Calculated properties

Formula, Symmetry, System, Theory, Result, experiment
CaGa₂Te₄, I422, -, a fit to the RPA's screening (on r2SCAN's bands), range-separation parameter 1.16 Å⁻¹, -
V₃Au₂, I4/mmm, -, DFT (r2SCAN), volume per atom 15.2 Å^3/atom, -
Ba₂AsI, R3̄m, -, r2SCAN+rVV10, formation energy -1.76 eV/atom, -
CuAu-I ordered InGaAs₂, -, -, Boltzmann equation in r2SCAN, "wave-like tunneling fraction of the lattice thermal conductivity at room temperature from the Boltzmann transport equation with r2SCAN 0.24 %; maximum-to-minimum directional phonon thermal conductivity ratio at room temperature from the r²SCAN functional 1.15; κ_lat along the lowest-conductivity axis (T = 300 K, r²SCAN) 19.32 W/mK; r2SCAN average phonon linewidth-to-frequency ratio at room temperature 0.8 %; BTE-calculated mean phonon thermal conductivity κ_ph at room temperature using the r²SCAN functional 21.21 W/mK", "In0.5Ga0.5As (alloy, F-43m): thermal conductivity 5 W/(m K) (polycrystal, lattice part, minimum of the alloy series)"
Cu₂SnTeS₂, Imm2, -, hybrid DFT (HSE06), theoretical band gap 0.82 eV, -
h-Fe₃O₄, Cmcm, -, "r2SCAN+U, with HSE06's ε∞", maximum zone-center phonon frequency with LO-TO splitting 638 cm-1; maximum refractive index n over all polarization directions 2.87, -
CsFeSiO₄, Pna2₁, "gap: HSE06, wavelength: 589, thickness: 500", r2SCAN with independent particles and HSE06's gap, optical absorption coefficient α at 589 nm 0.00 per μm; theoretical maximum solar cell efficiency for a film 500 nm thick 0.0 %; independent-particle electronic dielectric constant 2.81; Abbe's number 33.4, -
ZnBeTe2, P-4m2, -, hybrid DFT (HSE06), volume per atom 25.6 Å^3/atom, -